Calculated properties

Formula; Case; Theory; Remark; Ir 4f7/2 core-level binding energy relative to EF (calibrated against one experimental peak) [eV]; ΔBE(Ir 4f7/2) vs. the substrate peak [eV]
pristine iridium (111) substrate; "surface Ir atom (bonded to 9 Ir, and to Cl of the adsorbate; level with the adsorbate-free surface's top heavy atom; one of 5 alike) beside reacted WCl6 (split into Cl5W (on Ir) and Cl (on Ir)), surface coverage 0.98 nm⁻²"; RPBE ΔSCF on r2SCAN+rVV10 geometries; "its lab check passed, but had no case like this; other products may be lower"; 60.51; -0.30